DFT results

PBE+D3(BJ) gives Ta substituting for Sn in SnSSe in P-3m1 (12.5% Ta) (remark: doubtful: the moment doesn't fit the electron count, so bands are partly filled on this k-mesh) a net spin magnetization integrated over the cell of 0.555 μ_B and a max. atomic spin moment ms of 0.152 μ_B.
PBE predicts that an As atom occupying a Te lattice site (As_Te) in a sheet of Sb2Se2Te (1 in 7) (remark: doubtful: the moment doesn't fit the electron count, so bands are partly filled on this k-mesh) has a net spin magnetization integrated over the cell of 0.724 μ_B and a max. atomic spin moment ms of 0.030 μ_B.
PBE0 gives a neutral vacant P site (Va_P) (site 3 of 3) in Al5P3As2 in Cm, monoclinic (30-atom cell) (remark: doubtful) a net spin magnetization integrated over the cell of 1 μ_B.
PBEsol gives a neutral Al-on-Sn antisite in AlSnN2H in P-6m2 (30-atom cell) (remark: doubtful) a net spin magnetization integrated over the cell of 0.377 μ_B and a max. atomic spin moment ms of 0.044 μ_B.
PBE predicts that a Zn atom occupying an Al lattice site (Zn_Al) in GaAlO3 in R-3, rhombohedral (7.14% Zn) has a net spin magnetization integrated over the cell of 1 μ_B and a max. atomic spin moment ms of 0.118 μ_B.
PBE predicts that a neutral vacant N site (Va_N) in wurtzite BN (48-atom cell) has a net spin magnetization integrated over the cell of 1 μ_B and a max. atomic spin moment ms of 0.196 μ_B.
PBEsol gives an O atom occupying a F lattice site (O_F) (1-fold site) in TlAlF4 in P4/mmm, tetragonal (3.12% O) a net spin magnetization integrated over the cell of 1 μ_B and a max. atomic spin moment ms of 0.514 μ_B.
LDA gives Na substituting for Ba in BaSrCuO2Br in R3m (1 in 4) (remark: doubtful) a net spin magnetization integrated over the cell of 0.000 μ_B and a max. atomic spin moment ms of 0.000 μ_B.
PBE gives a neutral Li interstitial (Li_i) in LiSnCl3 in R3c, rhombohedral (30-atom cell) (remark: doubtful) a net spin magnetization integrated over the cell of 0.997 μ_B and a max. atomic spin moment ms of 0.270 μ_B.
LDA gives an Al atom occupying a Hf lattice site (Al_Hf) in HfS2 in I-42d, tetragonal (25% Al) a net spin magnetization integrated over the cell of 1 μ_B and a max. atomic spin moment ms of 0.269 μ_B.
LDA predicts that a neutral vacant In site (Va_In) in In2PAs in P-4m2, tetragonal (32-atom cell) (remark: doubtful: the moment doesn't fit the electron count, so bands are partly filled on this k-mesh) has a net spin magnetization integrated over the cell of 0.740 μ_B and a max. atomic spin moment ms of 0.116 μ_B.
PBEsol+D3 predicts that a Cd atom occupying an In lattice site (Cd_In) (next to 1 In and 3 S) in In3GaSe2S2 in P3m1, trigonal (1 in 12) (remark: doubtful: a missing or small moment may come from starting with too little spin, or none) has a net spin magnetization integrated over the cell of 0.000 μ_B and a max. atomic spin moment ms of 0.000 μ_B.
PBEsol gives a neutral Si vacancy (next to 6 Co, 1 Cr and 6 Si) in CrCo3Si4 in R3 (32-atom cell) (remark: doubtful) a net spin magnetization integrated over the cell of 4.755 μ_B.
LDA gives the neutral H interstitial (H_i) in NiBrI in R3m, rhombohedral (24-atom cell) a net spin magnetization integrated over the cell of 1.076 μ_B and a max. atomic spin moment ms of 1.202 μ_B.
AM05 gives a Cd atom occupying an Al lattice site (Cd_Al) in Ga5AlP6 in P3m1, trigonal (1 in 4) (remark: doubtful) a net spin magnetization integrated over the cell of 0.045 μ_B and a max. atomic spin moment ms of 0.005 μ_B.
PBEsol gives a S atom occupying a N lattice site (S_N) (site 3 of 8) in GeSi5N8 in Pm, monoclinic (1 in 16) a net spin magnetization integrated over the cell of 1 μ_B and a max. atomic spin moment ms of 0.047 μ_B.
PBE gives a neutral vacant N site (Va_N) (site 3 of 6) in GaAl5N6 in Cm, monoclinic (36-atom cell) a net spin magnetization integrated over the cell of 1 μ_B and a max. atomic spin moment ms of 0.027 μ_B.
LAK gives a Cl atom occupying a S lattice site (Cl_S) (5-fold site) in Sr2SnS4 in Ama2, orthorhombic (12.5% Cl) a net spin magnetization integrated over the cell of 1 μ_B and a max. atomic spin moment ms of 0.354 μ_B.
PBEsol gives neutral antisite Sb on the Ga sublattice (Sb_Ga) (site 1 of 3) in Ga3Al2As4Sb in Cm, monoclinic (30-atom cell) a net spin magnetization integrated over the cell of 0.001 μ_B and a max. atomic spin moment ms of 0.000 μ_B.
rVV10 predicts that a Se atom occupying a Cl lattice site (Se_Cl) in RbCl in R-3m, rhombohedral (under +1% of biaxial strain in the (111) plane, 1 in 16) has a net spin magnetization integrated over the cell of 1 μ_B and a max. atomic spin moment ms of 0.463 μ_B.
LAK gives a Cl atom occupying a S lattice site (Cl_S) (site 2 of 4) in Mg6S4SeTe in P3m1, trigonal (1 in 16) (remark: doubtful: the moment doesn't fit the electron count, so bands are partly filled on this k-mesh) a net spin magnetization integrated over the cell of 0.547 μ_B and a max. atomic spin moment ms of 0.017 μ_B.
LDA predicts that Mg substituting for Y in M-YTaO4 in C2/c (1 in 4) has a net spin magnetization integrated over the cell of 0.923 μ_B and a max. atomic spin moment ms of 0.110 μ_B.
PBEsol gives a N atom occupying an O lattice site (N_O) (site 1 of 2) in ScCu3In2O6 in C2/m, monoclinic (1 in 18) a net spin magnetization integrated over the cell of 1 μ_B and a max. atomic spin moment ms of 0.146 μ_B.
r²SCAN+rVV10 gives Mg substituting for Si (next to 2 Ge and 2 Si) in GeSi5 in Imm2 (1 in 25) (remark: doubtful: the moment doesn't fit the electron count, so bands are partly filled on this k-mesh) a net spin magnetization integrated over the cell of 0.733 μ_B and a max. atomic spin moment ms of 0.107 μ_B.